Compound; Symmetry; Method; Result
BaPoS3; Pnma; r2SCAN+rVV10; "Ba 5p orbital occupancy per atom 6.0; centre of gravity of the occupied Ba 5p states with respect to the top of the valence band -12.17 eV; Po 6p orbital occupancy per atom 3.0; S 3p orbital occupancy per atom 4.9; centre of gravity of the occupied S 3p states with respect to the top of the valence band -1.63 eV"
Ti4Pd; I4/mmm; r²SCAN; "Ti 3d orbital occupancy per atom 2.9; occupied Ti 3d band centre relative to EF -1.19 eV; Pd 4d orbital occupancy per atom 9.2; occupied Pd 4d band centre relative to EF -4.01 eV"
LaMg2PtSi; I4mm; r²SCAN; "La 5d orbital occupancy per atom 2.2; occupied La 5d band centre relative to EF -2.37 eV; La 4f orbital occupancy per atom 0.2; occupied La 4f band centre relative to EF -1.70 eV; Pt 5d orbital occupancy per atom 9.2; occupied Pt 5d band centre relative to EF -3.33 eV"
Sr6CaHf(BO3)6; R-3; r²SCAN; "Hf 5d orbital occupancy per atom 1.8; centre of gravity of the occupied Hf 5d states with respect to the top of the valence band -4.06 eV; B 2p orbital occupancy per atom 1.1; centre of gravity of the occupied B 2p states with respect to the top of the valence band -4.00 eV; O 2p orbital occupancy per atom 5.1; centre of gravity of the occupied O 2p states with respect to the top of the valence band -2.34 eV"
C14H10CdO6; P2/c; r2SCAN+rVV10; "O 2p orbital occupancy per atom 4.8; centre of gravity of the occupied O 2p states with respect to the top of the valence band -3.90 eV"
Rb3TlBi2Se6; C2/m; r2SCAN+rVV10; "Rb 4p orbital occupancy per atom 6.0; centre of gravity of the occupied Rb 4p states with respect to the top of the valence band -10.65 eV; Tl 6s orbital occupancy per atom 1.2; centre of gravity of the occupied Tl 6s states with respect to the top of the valence band -5.59 eV; Tl 6p orbital occupancy per atom 1.5; Bi 6s orbital occupancy per atom 2.0"
Ba2Ga3Si2; C2/m; r²SCAN; "Ba 5p orbital occupancy per atom 5.9; occupied Ba 5p band centre relative to EF -13.72 eV; Ga 4s orbital occupancy per atom 1.3; occupied Ga 4s band centre relative to EF -6.02 eV; Ga 4p orbital occupancy per atom 2.3; occupied Ga 4p band centre relative to EF -3.11 eV"
Co2S3; R-3; r²SCAN; "Co 3d orbital occupancy per atom 7.6; occupied Co 3d band centre relative to EF -2.18 eV; S 3p orbital occupancy per atom 4.5; occupied S 3p band centre relative to EF -4.05 eV"
Ce6O5N; C2/m; r²SCAN; "Ce 5d orbital occupancy per atom 1.7; occupied Ce 5d band centre relative to EF -3.29 eV; Ce 4f orbital occupancy per atom 1.2; occupied Ce 4f band centre relative to EF -0.73 eV; O 2p orbital occupancy per atom 4.7; occupied O 2p band centre relative to EF -5.55 eV"
Rb2SnAsH; P21/m; r2SCAN+rVV10; "Rb 4p orbital occupancy per atom 6.0; centre of gravity of the occupied Rb 4p states with respect to the top of the valence band -12.24 eV; Sn 5s orbital occupancy per atom 1.5; centre of gravity of the occupied Sn 5s states with respect to the top of the valence band -6.87 eV; Sn 5p orbital occupancy per atom 2.6; As 4s orbital occupancy per atom 1.7"
La2RuAl; Cm; r²SCAN; "La 5d orbital occupancy per atom 2.1; occupied La 5d band centre relative to EF -1.62 eV; La 4f orbital occupancy per atom 0.2; occupied La 4f band centre relative to EF -1.56 eV; Ru 4d orbital occupancy per atom 7.4; occupied Ru 4d band centre relative to EF -2.14 eV"
ScAu5Zn6; Immm; r²SCAN; "Sc 3d orbital occupancy per atom 2.2; occupied Sc 3d band centre relative to EF -2.40 eV; Au 5d orbital occupancy per atom 9.7; occupied Au 5d band centre relative to EF -5.29 eV; Zn 3d orbital occupancy per atom 10; occupied Zn 3d band centre relative to EF -7.90 eV"
KYSnBr6; P-31c; r2SCAN+rVV10; "Br 4p orbital occupancy per atom 5.4; centre of gravity of the occupied Br 4p states with respect to the top of the valence band -2.06 eV"
LaY4Te5; Immm; r2SCAN+rVV10; "Te 5p orbital occupancy per atom 4.5; occupied Te 5p band centre relative to EF -4.55 eV"
AgPS2; C2/c; r²SCAN; "Ag 4d orbital occupancy per atom 9.8; centre of gravity of the occupied Ag 4d states with respect to the top of the valence band -3.27 eV; P 3p orbital occupancy per atom 2.9; S 3p orbital occupancy per atom 4.5; centre of gravity of the occupied S 3p states with respect to the top of the valence band -3.45 eV"
Ra2Cu2ThSe5; C2/m; r2SCAN+rVV10; "Cu 3d orbital occupancy per atom 9.8; centre of gravity of the occupied Cu 3d states with respect to the top of the valence band -1.90 eV; Th 6d orbital occupancy per atom 2.4; Th 5f orbital occupancy per atom 0.6; centre of gravity of the occupied Th 5f states with respect to the top of the valence band -1.85 eV; Se 4p orbital occupancy per atom 5.0"
Na3GaP2; Ibam; r²SCAN; "Ga 4s orbital occupancy per atom 1.0; centre of gravity of the occupied Ga 4s states with respect to the top of the valence band -6.74 eV; Ga 4p orbital occupancy per atom 2.0; P 3p orbital occupancy per atom 4.3; centre of gravity of the occupied P 3p states with respect to the top of the valence band -1.50 eV"
CsCl-type CaPd; Pm-3m; r²SCAN; "Pd 4d orbital occupancy per atom 9.7; occupied Pd 4d band centre relative to EF -2.66 eV"
Tl2HgZrCl6; R3; r2SCAN+rVV10; "Tl 6s orbital occupancy per atom 2.0; centre of gravity of the occupied Tl 6s states with respect to the top of the valence band -3.05 eV; Tl 6p orbital occupancy per atom 0.8; Hg 5d orbital occupancy per atom 10; centre of gravity of the occupied Hg 5d states with respect to the top of the valence band -3.92 eV; Zr 4d orbital occupancy per atom 2.4"
La4MgGa3; P4/mmm; r²SCAN; "La 5d orbital occupancy per atom 2.3; occupied La 5d band centre relative to EF -1.64 eV; La 4f orbital occupancy per atom 0.2; occupied La 4f band centre relative to EF -0.89 eV; Ga 4s orbital occupancy per atom 1.2; occupied Ga 4s band centre relative to EF -5.82 eV"
Sr2InSbO6; C2/m; r²SCAN; "In 5s orbital occupancy per atom 0.5; centre of gravity of the occupied In 5s states with respect to the top of the valence band -5.36 eV; In 5p orbital occupancy per atom 0.7; centre of gravity of the occupied In 5p states with respect to the top of the valence band -3.23 eV; Sb 5s orbital occupancy per atom 0.7; centre of gravity of the occupied Sb 5s states with respect to the top of the valence band -7.54 eV"
RuP4; C2/c; r²SCAN; "Ru 4d orbital occupancy per atom 7.4; centre of gravity of the occupied Ru 4d states with respect to the top of the valence band -2.70 eV; P 3p orbital occupancy per atom 3.3; centre of gravity of the occupied P 3p states with respect to the top of the valence band -4.72 eV"
CeAgPb; P63mc; r²SCAN; "Ce 5d orbital occupancy per atom 2.1; occupied Ce 5d band centre relative to EF -2.18 eV; Ce 4f orbital occupancy per atom 1.2; occupied Ce 4f band centre relative to EF -0.67 eV; Ag 4d orbital occupancy per atom 9.7; occupied Ag 4d band centre relative to EF -5.14 eV"
FeNiP; P-62m; r²SCAN; "Fe 3d orbital occupancy per atom 6.7; occupied Fe 3d band centre relative to EF -3.09 eV; Ni 3d orbital occupancy per atom 8.8; occupied Ni 3d band centre relative to EF -2.95 eV; P 3p orbital occupancy per atom 3.9; occupied P 3p band centre relative to EF -5.88 eV"
La2IrPt3Ge4; P-4m2; r²SCAN; "Pt 5d orbital occupancy per atom 8.9; occupied Pt 5d band centre relative to EF -4.14 eV; Ge 4s orbital occupancy per atom 1.4; occupied Ge 4s band centre relative to EF -9.31 eV; Ge 4p orbital occupancy per atom 2.8; occupied Ge 4p band centre relative to EF -3.94 eV"
EuMnRhGe2; I-4m2; r²SCAN; "Rh 4d orbital occupancy per atom 8.4; occupied Rh 4d band centre relative to EF -2.63 eV; Ge 4s orbital occupancy per atom 1.3; occupied Ge 4s band centre relative to EF -9.06 eV; Ge 4p orbital occupancy per atom 2.9; occupied Ge 4p band centre relative to EF -3.07 eV"
La2Ni7P4; Pmn21; r²SCAN; "P 3p orbital occupancy per atom 3.8; occupied P 3p band centre relative to EF -4.86 eV"
rhombohedral Lu6UO12; -; r²SCAN; "Lu 5d orbital occupancy per atom 1.2; centre of gravity of the occupied Lu 5d states with respect to the top of the valence band -2.66 eV; Lu 4f orbital occupancy per atom 14; centre of gravity of the occupied Lu 4f states with respect to the top of the valence band -1.70 eV; U 6d orbital occupancy per atom 1.7; centre of gravity of the occupied U 6d states with respect to the top of the valence band -3.82 eV"
Li2PbO3; C2/c; r²SCAN; "Pb 6s orbital occupancy per atom 0.9; centre of gravity of the occupied Pb 6s states with respect to the top of the valence band -6.49 eV; Pb 6p orbital occupancy per atom 0.9; centre of gravity of the occupied Pb 6p states with respect to the top of the valence band -2.97 eV; O 2p orbital occupancy per atom 5.0; centre of gravity of the occupied O 2p states with respect to the top of the valence band -1.47 eV"
NaNpMo2O8; I-4; r2SCAN+U; "O 2p orbital occupancy per atom 4.8; centre of gravity of the occupied O 2p states with respect to the top of the valence band -4.67 eV"
K4PaU3O12; Im-3m; r2SCAN+U; "K 3p orbital occupancy per atom 6.0; centre of gravity of the occupied K 3p states with respect to the top of the valence band -12.91 eV; Pa 6d orbital occupancy per atom 1.6; centre of gravity of the occupied Pa 6d states with respect to the top of the valence band -3.79 eV; Pa 5f orbital occupancy per atom 1.5; centre of gravity of the occupied Pa 5f states with respect to the top of the valence band -2.64 eV"
Te3SeO8; P-1; r2SCAN+rVV10; "O 2p orbital occupancy per atom 4.9; centre of gravity of the occupied O 2p states with respect to the top of the valence band -3.17 eV"